[GLLB-SC] C3N6Sc2 in #12 (remark: doubtful): directionally averaged hole effective mass (harmonic mean) = 1.443 m0
[DFT (r2SCAN)] RbCl2F in P4/mmm (remark: doubtful): directionally averaged hole effective mass (harmonic mean) = 2.368 m0
[r2SCAN+D3(BJ)] Bi2Ti2O7 in C2/m (remark: doubtful: it relaxed to a cell whose proportions differ from the given one's by over 8%): directionally averaged hole effective mass (harmonic mean) = 1.439 m0
[DFT (r2SCAN)] Ag2GaInMg4S8 in #38 (remark: doubtful): directionally averaged hole effective mass (harmonic mean) = 1.244 m0
[DFT (PBEsol)] BaBrN3 in #11 (remark: doubtful): directionally averaged hole effective mass (harmonic mean) = 1.173 m0
[DFT (r2SCAN)] K4Ba4Hg4BiSb3 in P-43m: directionally averaged hole effective mass (harmonic mean) = 0.337 m0, E_mix (ref. KBaHgBi and KBaHgSb, both F-43m) = 0.101 meV per atom
[DFT (r2SCAN)] CsRbSb2Sr2 in #99: directionally averaged hole effective mass (harmonic mean) = 0.858 m0, Hill-averaged shear modulus GH = 6.87 GPa, Young's modulus (Voigt–Reuss–Hill average) = 18.07 GPa, E_mix (ref. RbSrSb and CsSrSb, both P4/nmm) = 2.406 meV per atom, Poisson's ratio (Voigt–Reuss–Hill average) = 0.315, longitudinal wave velocity of the polycrystalline aggregate = 2.612 km s⁻¹
[BEEF-vdW] Ag2RaSe4Sn in #23: directionally averaged hole effective mass (harmonic mean) = 0.428 m0
[hybrid DFT (HSE06)] CsLiMoO4 in #173 (remark: doubtful): directionally averaged hole effective mass (harmonic mean) = 5.074 m0
[r2SCAN+D3(BJ)] ZrSn3S8 in Cm (remark: doubtful): directionally averaged hole effective mass (harmonic mean) = 0.922 m0
[hybrid DFT (HSE06)] LiAgCuTaTe4 in P222 (remark: doubtful): directionally averaged hole effective mass (harmonic mean) = 0.568 m0
[DFT-LDA] CdMg2Te4Zn in #8: directionally averaged hole effective mass (harmonic mean) = 0.330 m0